{"compound": "(010)-oriented orthorhombic LaPdZn₂Si surface", "space_group": "Imm2", "system": "8.6 Å film", "method": "HISS", "remark": "doubtful: it includes the strain energy of another functional's geometry", "γ_surf [J m⁻²]": 1.2}
{"compound": "(101̄1)-oriented rhombohedral RuRh₄ surface", "space_group": "R3̄m", "system": "4.6 Å film", "method": "PET-OMat-S (machine-learned potential)", "γ_surf [J m⁻²]": 2.4}
{"compound": "(112̄0)-oriented trigonal AlSiCN surface", "space_group": "P3m1", "system": "6.2 Å film", "method": "WC", "remark": "doubtful: it includes the strain energy of another functional's geometry", "γ_surf [J m⁻²]": 2.6}
{"compound": "(111)-oriented cubic Na₂PdH₆ surface", "space_group": "Fm3̄m", "system": "4.2 Å film", "method": "DFT-r2SCAN", "γ_surf [J m⁻²]": 0.2}
{"compound": "(001)-oriented monoclinic Ag₈Al₃ surface", "space_group": "C2/m", "system": "10.1 Å film", "method": "DFT-PBEsol", "γ_surf [J m⁻²]": 1.3}
{"compound": "(110)-oriented tetragonal Sc₃BiTe₂ surface", "space_group": "I4/mmm", "system": "5.8 Å film", "method": "HSEsol", "remark": "doubtful: it includes the strain energy of another functional's geometry", "γ_surf [J m⁻²]": 0.4}
{"compound": "(112̄0)-oriented rhombohedral CaAg₂Ga surface", "space_group": "R3̄m", "system": "11.3 Å film", "method": "MACE-MPA-0 (machine-learned potential)", "γ_surf [J m⁻²]": 0.7}
{"compound": "(112̄0)-oriented rhombohedral cadmium carbodiimide surface", "space_group": "R3̄m", "system": "12.3 Å film", "method": "DFT (LDA)", "remark": "doubtful: it includes the strain energy of another functional's geometry", "γ_surf [J m⁻²]": 0.6}
{"compound": "(101̄0)-oriented hexagonal Au₃Cu₃Ga surface", "space_group": "P6₃/m", "system": "12.5 Å film", "method": "vdW-DF-cx", "remark": "doubtful: it includes the strain energy of another functional's geometry", "γ_surf [J m⁻²]": 1.7}
{"compound": "TiCu2", "space_group": "P63/mmc", "system": "(10-10) surface, 8.3 Å film", "method": "DFT-r2SCAN", "γ_surf [J m⁻²]": 1.9}
{"compound": "(100)-oriented arsenopyrite-type rhodium diphosphide surface", "space_group": "P2₁/c", "system": "5.3 Å film", "method": "optB88-vdW", "remark": "doubtful: it includes the strain energy of another functional's geometry", "γ_surf [J m⁻²]": 1.3}
{"compound": "(112̄0)-oriented trigonal SrAu₂AgZn₂ surface", "space_group": "P3̄m1", "system": "6.7 Å film", "method": "DFT-PBEsol", "γ_surf [J m⁻²]": 0.9}